Calculated properties

HfO₂ [#14], shear along [001] on (110) with the remaining stresses relaxed, baddeleyite cell with a < b < c and β = 100° by r2SCAN -> effective elastic constant of the slowest sound wave at shear strain γ = 13.1% 5.6 GPa
Ir [#225], shear plane (001), shear direction [100], remaining stresses zero by r2SCAN (remark: past the first instability in r2SCAN) -> effective elastic constant of the slowest sound wave at shear strain γ = 12.2% 37.5 GPa
AlN [#186], WZ, (101̄0)[0001] shear loading, other σij = 0 by r2SCAN -> effective elastic constant of the slowest sound wave at shear strain γ = 17.5% 52.7 GPa, effective elastic constant of the slowest sound wave at shear strain γ = 24.5% 16.3 GPa
AlRu [#221], biaxial tension, εxx = εyy, σzz = 0, z ⊥ (110) by r2SCAN (remark: run without spin, though a magnetic state lies lower at the highest stress) -> ρv² of the softest acoustic branch as q → 0 (ε_biaxial = 6%) 64.4 GPa
InP [#216], shear plane (111), shear direction [11̄0], remaining stresses zero by r2SCAN -> effective elastic constant of the slowest sound wave at shear strain γ = 28% 5.2 GPa
TiN [#225], [100] tensile test at a constant confining pressure of 8 GPa, other stresses relaxed, stress and strain measured from the hydrostatically compressed state by r2SCAN -> smallest Christoffel matrix eigenvalue ρv² over all directions at 7.5% tensile strain 129.5 GPa
Al₂O₃ [#167], corundum structure, uniaxial strain perpendicular to (112̄0), in-plane lattice parameters fixed by r2SCAN -> smallest Christoffel matrix eigenvalue ρv² over all directions at 9% tensile strain 60.2 GPa, smallest Christoffel matrix eigenvalue ρv² over all directions at 12% tensile strain 27.6 GPa
Rh [#225], [111] compression with full transverse and shear relaxation by r2SCAN (remark: run without spin, though a magnetic state lies lower at the highest stress; past the first instability in r2SCAN) -> effective elastic modulus of the slowest sound wave at a compressive strain of 12% 28.2 GPa, effective elastic modulus of the slowest sound wave at a compressive strain of 14% -6.5 GPa
MoSi₂ [#139], C11b phase, pure shear stress on the (001) plane in the [110] direction by r2SCAN -> effective elastic constant of the slowest sound wave at shear strain γ = 21% 51.5 GPa
Cu [Fm-3m], in tension along [111], other stresses relaxed by r2SCAN -> smallest Christoffel matrix eigenvalue ρv² over all directions at 10% tensile strain 3.9 GPa
Ta [#229], relaxed shear on the (112) plane in the [1̄1̄1] direction at a fixed hydrostatic pressure of −2 GPa, stress and strain measured from equilibrium at that pressure by r2SCAN -> effective elastic constant of the slowest sound wave at shear strain γ = 10.5% 28.0 GPa, effective elastic constant of the slowest sound wave at shear strain γ = 14% 13.7 GPa
WSi₂ [#139], C11b structure, equibiaxial tension in the (001) plane, out-of-plane stress relaxed by r2SCAN -> ρv² of the softest acoustic branch as q → 0 (ε_biaxial = 8%) 111.2 GPa, ρv² of the softest acoustic branch as q → 0 (ε_biaxial = 12%) 70.3 GPa
SiC [#186], 4H structure, tensile strain applied along [21̄1̄0], other strain components free to relax by r2SCAN -> smallest Christoffel matrix eigenvalue ρv² over all directions at 22.5% tensile strain 41.4 GPa
ZnO [#186], WZ, (0001)[21̄1̄0] shear loading, other σij = 0 by r2SCAN -> effective elastic constant of the slowest sound wave at shear strain γ = 24.5% 7.2 GPa
SiO₂ [#152], α-quartz structure, (0001)[1̄21̄0] shear, all other stress components relaxed by r2SCAN (remark: the indices depend on the axes' setting, which may be turned 180° about c from the usual one) -> effective elastic constant of the slowest sound wave at shear strain γ = 7% 25.0 GPa, effective elastic constant of the slowest sound wave at shear strain γ = 10.5% 20.5 GPa
TiSi₂ [#70], C54 cell with b < a < c, fully relaxed shear deformation in the (011)[011̄] slip system by r2SCAN (remark: past the first instability in r2SCAN) -> effective elastic constant of the slowest sound wave at shear strain γ = 21% 29.7 GPa